First-principles data

HgPbTe2 in P4/mmm, no. 123, fixed CdHgTe2 cell
functional: DFT-PBEsol
shear modulus (Hill average): 20.81 GPa
Young's modulus (Hill average): 57.52 GPa
elastic constant C11: 112.0 GPa
elastic constant C12: 92.84 GPa
elastic constant C13: 38.32 GPa
elastic constant C33: 169.7 GPa

LiCs2SbBr6 in Amm2, no. 38
functional: PET-MAD-S 1.6 (machine-learned potential)
shear modulus (Hill average): 7.43 GPa
Young's modulus (Hill average): 18.81 GPa

Al4CuNiIr2 in Cmmm, no. 65
functional: PET-OMat-S (machine-learned potential)
shear modulus (Hill average): 79.26 GPa
Young's modulus (Hill average): 206.3 GPa
Poisson's ratio (Hill average): 0.301
longitudinal speed of sound in a polycrystal: 5.375 km/s
transverse speed of sound in a polycrystal: 2.865 km/s
elastic Debye temperature: 403.1 K

Cu2Mg5O7 in I4/mmm, no. 139
functional: SevenNet-0 (machine-learned potential)
shear modulus (Hill average): 61.94 GPa
Young's modulus (Hill average): 164.0 GPa
elastic constant C11: 253.6 GPa
elastic constant C12: 81.66 GPa
elastic constant C13: 126.4 GPa
elastic constant C33: 223.0 GPa